r²SCAN molecular dynamics gives the recoil ejection of O from the surface of Ru(0001), with a quarter layer of O in hcp hollows (2×2) (kick 25° from the outward normal at a random open azimuth to the O atom, which has 3 O-Ru bonds to the surface and is outermost, 1.01 nm² cell at 0 K, one trajectory after a recoil of 7.612 eV) an out-of-plane kinetic energy of the oxygen atom at 6.8 fs of 4.74 eV, an out-of-plane kinetic energy of the oxygen atom at 13.69 fs of 2.71 eV, an out-of-plane kinetic energy of the oxygen atom at 25.16 fs of 1.29 eV, an out-of-plane kinetic energy of the oxygen atom at 38.81 fs of 0.69 eV and an out-of-plane kinetic energy of the oxygen atom at 59.79 fs of 0.41 eV.

r²SCAN+rVV10 on rescaled r²SCAN geometries predicts that interstitial S in TaSi2 (space group P6222) (most stable site, S taken from H2S with release of H2) (remark: not checked against measurements) has a solution energy without ZPE correction of 5.28 eV and an E_sol incl. r2SCAN ZPE of 5.20 eV.